Calculated properties

Si dangling bond (backed by two Si and one Ge) with N in place of the Si near the interface of SiO2 on Si0.75Ge0.25(110) strained to Si, in the Si0.75Ge0.25, 0.9 Å away from interface 2 by hybrid DFT (HSE06) (remark: one site in one model; shallow levels aren't counted) → stable charge across the gap of Si0.75Ge0.25 0.00 e